DFT results

gas-phase dissociative electron attachment e⁻ + Si(iPr)Cl2 → Si(iPr)Cl + Cl⁻
functional: PBE0-D3(BJ)//ωB97X-D3(BJ)
remark: not checked against measurements
minimum energy thermochemically required for the reaction at 0 K: 0.07 eV

loss of neutral OH on electron ionization of gas-phase Ag(OH) to leave Ag⁺ and 2 free electrons
functional: PBE0-D3(BJ)//ωB97X-D3(BJ)
remark: not checked against measurements
minimum energy thermochemically required for the reaction at 0 K: 9.82 eV

gas-phase dissociative ionization e⁻ + SiMeCl3 → SiMeCl2 + Cl⁺ + 2 e⁻
functional: r2SCAN-D4//ωB97X-D3(BJ)
remark: not checked against measurements
minimum energy thermochemically required for the reaction at 0 K: 17.71 eV

gas-phase ion-pair dissociation e⁻ + HfCl₂Br₂ → HfClBr₂⁺ + Cl⁻ + e⁻
functional: PBE0-D3(BJ)//ωB97X-D3(BJ)
remark: not checked against measurements
minimum energy thermochemically required for the reaction at 0 K: 9.27 eV

gas-phase ion-pair formation e⁻ + SiCl2(OSiMe3) → SiCl2⁻ + OSiMe3⁺ (rearranged) + e⁻
functional: PBE0-D3(BJ)//ωB97X-D3(BJ)
remark: not checked against measurements
minimum energy thermochemically required for the reaction at 0 K: 8.64 eV

gas-phase dissociative ionization e⁻ + SiEtCl2 → SiEtCl + Cl⁺ + 2 e⁻
functional: ωB97M-V//ωB97X-D3(BJ)
remark: not checked against measurements
minimum energy thermochemically required for the reaction at 0 K: 16.27 eV

gas-phase ion-pair formation e⁻ + InH2(NEt2) → InH2⁻ + NEt2⁺ (rearranged) + e⁻
functional: ωB97M-V//ωB97X-D3(BJ)
remark: not checked against measurements
minimum energy thermochemically required for the reaction at 0 K: 6.39 eV

the gas-phase dissociative electron attachment e⁻ + CF3CF=CHF → CHFCFCF2⁻ + F, parent molecule: (Z)-1,2,3,3,3-pentafluoropropene
functional: r2SCAN-D4//ωB97X-D3(BJ)
remark: not checked against measurements
minimum energy thermochemically required for the reaction at 0 K: 3.69 eV

reaction Bi(SH)(g) + e⁻ → Bi⁺(g) + SH⁻(g) + e⁻
functional: r2SCAN-D4//ωB97X-D3(BJ)
remark: not checked against measurements; an atom's spin-orbit lowering may be too small
minimum energy thermochemically required for the reaction at 0 K: 7.58 eV

BH(AsH₃) + H⁺ + 2e⁻ channel in the electron ionization of gas-phase BH₂(AsH₃)
functional: r2SCAN-D4//ωB97X-D3(BJ)
remark: not checked against measurements; a ground state's spin is unsure; a species has a lower, rearranged form; the neutral has a lower form
minimum energy thermochemically required for the reaction at 0 K: 17.71 eV

cleavage of gaseous (GaF₃)2 into the monomer anion GaF₃⁻ and a neutral GaF₃ monomer upon electron capture
functional: ωB97M-V//ωB97X-D3(BJ)
remark: not checked against measurements
minimum energy thermochemically required for the reaction at 0 K: -0.10 eV

gas-phase dissociative electron attachment e⁻ + SiI(OMe)3 → SiI(OMe)2⁻ + OCH3
functional: ωB97M-V//ωB97X-D3(BJ)
remark: not checked against measurements
minimum energy thermochemically required for the reaction at 0 K: 2.62 eV